DFT results

Crystal, Space group, Functional, Computed Eg (direct) [eV]
Tl2MgZnH6, Fm-3m, GW (G0W0@PBE), 1.790